ordered GaSe$_{0.5}$S$_{0.5}$, isolated sheet; r²SCAN; computed band gap: 2.65 eV
GaAlS3 [C2/m], (100) surface, 22.7 Å film; RPBE (remark: doubtful: it includes the strain energy of another functional's geometry); surface energy: 0.08 J/m2
HfO2 [P42/nmc], (100) surface, 3.6 Å film; LDA; computed band gap: 3.84 eV [lab value: HfO2 (phase not stated): band gap 6.0 eV (gate dielectric)]
monoclinic ordered PbS$_{0.8}$Se$_{0.2}$(0 1 0) surface [C2/m], d$_{slab}$ = 8.6 Å; RPBE (remark: doubtful: it includes the strain energy of another functional's geometry); surface energy: 0.13 J/m2
cubic CaSO$_{4}$(1 1 0) surface [F$\bar{4}$3m], d$_{slab}$ = 6.0 Å; PBEsol; ionization potential: 7.33 eV
ZrC, (001)-cut slab, about 12 Å thick, with titanium in place of the outermost zirconium; PBE; density of states within about 0.2 eV of the Fermi level: 0.189 states/eV per atom
ZrTiSe3S [Amm2]; PBEsol; volume: 23.0 Å³/atom
alpha-quartz SiO$_{2}$(0001) surface [P3$_{2}$21], d$_{slab}$ = 5.5 Å; PBE; electron affinity: 4.66 eV [lab value: SiO2 (amorphous): electron affinity 0.9 eV (298 K)]
tetragonal ordered In$_{0.25}$Ga$_{0.5}$Al$_{0.25}$P [P$\bar{4}$m2], neutral Al antisite on the In site, supercell size: 32 atoms, reference: pure elements; PBEsol; formation energy: -0.82 eV
cubic CsKSiF$_{6}$ [F$\bar{4}$3m]; PET-MAD-S 1.6 (machine-learned potential); volume: 17.4 Å³/atom
rhombohedral ScIn$_{3}$O$_{6}$ [R3], Cd on the In site (site 3 of 3), substitution level 1/12; PBE; net spin moment of the cell: 1 μB; largest spin moment on one atom: 0.125 μB
rhombohedral ordered In$_{0.5}$GaAl$_{0.5}$O$_{3}$ [R3], neutral In monovacancy, 40-atom simulation cell; r²SCAN; computed widest gap near the Fermi level: 3.369 eV; computed gap between filled and empty levels: 0.046 eV